First-principles data

wurtzite CdS (P63mc) with Ga on 1.39% of the Cd sites (2.8×10²⁰ cm⁻³), periodic array of neutral dopants, at the undoped r2SCAN+rVV10 lattice, no spin-orbit coupling by DFT-r2SCAN (remark: not checked against measurements) -> doping-induced shift of the lowest VBM-derived level -0.259 eV, spectral weight carried by the lowest component of the split valence band maximum 9 %, energy shift upon doping of the second-lowest component of the split valence band maximum -0.002 eV, spectral weight of the second-lowest sublevel of the split valence band edge 89 %
2H-MoS2 (P63/mmc) with Ru on 4.17% of the Mo sites (7.7×10²⁰ cm⁻³), bulk layered crystal, periodic array of neutral dopants, at the undoped r2SCAN+rVV10 lattice, site symmetry mm2, no spin-orbit coupling by LAK on r2SCAN+rVV10 geometries (remark: not checked against measurements; another form is close in energy, and other methods may prefer it; the valence band edge is ill-defined) -> doping-induced shift of the lowest VBM-derived level -0.120 eV, spectral weight carried by the lowest component of the split valence band maximum 70 %, energy shift upon doping of the second-lowest component of the split valence band maximum 0.142 eV, spectral weight of the second-lowest sublevel of the split valence band edge 25 %
Zr-doped 2H-MoS2 (P63/mmc, 12.5% of Mo sites substituted, 2.3×10²¹ cm⁻³), non-SOC calculation, bulk layered phase, ordered array of charge-neutral dopants, undoped lattice constants from r2SCAN+rVV10 by HSE06 on r2SCAN+rVV10 geometries (remark: not checked against measurements; its carriers are neither clearly free nor bound; the valence band edge is ill-defined) -> doping-induced shift of the lowest VBM-derived level -0.690 eV, spectral weight carried by the lowest component of the split valence band maximum 19 %, energy shift upon doping of the second-lowest component of the split valence band maximum 0.534 eV, spectral weight of the second-lowest sublevel of the split valence band edge 77 %
carbon-doped c-BN (F-43m) (C on 6.25% of N sites, 5.3×10²¹ C atoms per cm³), periodic dopants in charge state q = 0, undoped lattice parameters from r2SCAN, w/o SOC by LAK on r2SCAN geometries (remark: not checked against measurements) -> doping-induced shift of the lowest VBM-derived level -1.260 eV, spectral weight carried by the lowest component of the split valence band maximum 14 %, energy shift upon doping of the second-lowest component of the split valence band maximum 0.572 eV, spectral weight of the second-lowest sublevel of the split valence band edge 85 %
Ca-doped GaAs (F-43m, 3.4×10²⁰ cm⁻³, 1.56% of Ga sites substituted), periodic dopants in charge state q = 0, undoped lattice parameters from r2SCAN, w/o SOC by LAK on r2SCAN geometries (remark: not checked against measurements) -> doping-induced shift of the lowest VBM-derived level -0.323 eV, spectral weight carried by the lowest component of the split valence band maximum 9 %, energy shift upon doping of the second-lowest component of the split valence band maximum 0.048 eV, spectral weight of the second-lowest sublevel of the split valence band edge 89 %
Sb-doped 2H-MoTe2 (P63/mmc, 6.25% of Te sites substituted, 1.6×10²¹ cm⁻³), non-SOC calculation, bulk layered phase, ordered array of charge-neutral dopants, undoped lattice constants from r2SCAN+rVV10 by LAK on r2SCAN+rVV10 geometries (remark: not checked against measurements; its carriers are neither clearly free nor bound; the valence band edge is ill-defined) -> doping-induced shift of the lowest VBM-derived level -0.328 eV, spectral weight carried by the lowest component of the split valence band maximum 26 %, energy shift upon doping of the second-lowest component of the split valence band maximum 0.327 eV, spectral weight of the second-lowest sublevel of the split valence band edge 68 %
3C-SiC (space group F-43m) doped with 1.5×10²¹ cm⁻³ Be occupying 3.12% of the Si sites, ordered doping, neutral 3m-symmetry centers, lattice parameters constrained to undoped r2SCAN values, excluding spin-orbit coupling by LAK on r2SCAN geometries (remark: not checked against measurements; another form is close in energy, and other methods may prefer it) -> doping-induced energy shift of the lowest VBM sublevel, minority spin -0.531 eV, spectral weight of the lowest minority-spin level formed by the splitting of the top of the valence band 7 %, doping-induced valence-band-edge shift ΔEv for the second-lowest split component (minority spin) -0.184 eV, share of the valence-band-edge spectral weight in its second-lowest split component (minority spin) 23 %, shift on doping of the third-lowest level into which the valence band edge splits, minority spin 0.176 eV, spectral weight of the third-lowest level into which the valence band edge splits, minority spin 59 %
3C-SiC (space group F-43m) doped with 1.5×10²¹ cm⁻³ V occupying 3.12% of the C sites, ordered doping, neutral 3m-symmetry centers, lattice parameters constrained to undoped r2SCAN values, excluding spin-orbit coupling by HSE06 on r2SCAN geometries (remark: not checked against measurements; the valence band edge is ill-defined) -> shift due to doping of the lowest-energy majority-spin level arising from the splitting of the valence band maximum (VBM) -0.332 eV, majority-spin spectral weight of the lowest VBM sublevel 63 %, doping-induced shift of the second-lowest level of the split valence band edge (majority spin) 0.500 eV, spectral weight of the second-lowest-energy component of the split valence band maximum in the majority-spin channel 24 %
4H-SiC (P63mc) with O on 1.56% of the Si sites (7.6×10²⁰ cm⁻³), periodic array of neutral dopants, site beside 4 C (hexagonal), at the undoped r2SCAN lattice, site symmetry m, no spin-orbit coupling by TASK on r2SCAN geometries (remark: not checked against measurements; another form is close in energy, and other methods may prefer it) -> doping-induced energy shift of the lowest VBM sublevel, minority spin -0.345 eV, spectral weight of the lowest minority-spin level formed by the splitting of the top of the valence band 10 %, doping-induced valence-band-edge shift ΔEv for the second-lowest split component (minority spin) 0.023 eV, share of the valence-band-edge spectral weight in its second-lowest split component (minority spin) 42 %, shift on doping of the third-lowest level into which the valence band edge splits, minority spin 0.155 eV, spectral weight of the third-lowest level into which the valence band edge splits, minority spin 37 %
Hg-substituted GaN (P63mc, Ga-site dopant fraction 6.25%, dopant concentration 2.7×10²¹ cm⁻³), periodic dopants in charge state q = 0, undoped lattice parameters from r2SCAN, w/o SOC by TASK on r2SCAN geometries (remark: not checked against measurements; the valence band edge is ill-defined) -> doping-induced energy shift of the lowest VBM sublevel, minority spin -0.183 eV, spectral weight of the lowest minority-spin level formed by the splitting of the top of the valence band 63 %, doping-induced valence-band-edge shift ΔEv for the second-lowest split component (minority spin) 0.887 eV, share of the valence-band-edge spectral weight in its second-lowest split component (minority spin) 28 %
3C-SiC (F-43m) with Zn on 3.12% of the C sites (1.5×10²¹ cm⁻³), periodic array of neutral dopants, at the undoped r2SCAN lattice, no spin-orbit coupling by TASK on r2SCAN geometries (remark: not checked against measurements; the valence band edge is ill-defined) -> shift due to doping of the lowest-energy majority-spin level arising from the splitting of the valence band maximum (VBM) -0.290 eV, majority-spin spectral weight of the lowest VBM sublevel 77 %, doping-induced shift of the second-lowest level of the split valence band edge (majority spin) 1.545 eV, spectral weight of the second-lowest-energy component of the split valence band maximum in the majority-spin channel 19 %
Zn2SnO4 (P4122):W_Sn 25%, 3.1×10²¹ cm⁻³, periodic dopants in charge state q = 0, undoped lattice parameters from r2SCAN, w/o SOC by HSE06 on r2SCAN geometries (remark: not checked against measurements) -> shift due to doping of the lowest-energy majority-spin level arising from the splitting of the valence band maximum (VBM) -0.121 eV, majority-spin spectral weight of the lowest VBM sublevel 27 %, doping-induced shift of the second-lowest level of the split valence band edge (majority spin) 0.011 eV, spectral weight of the second-lowest-energy component of the split valence band maximum in the majority-spin channel 68 %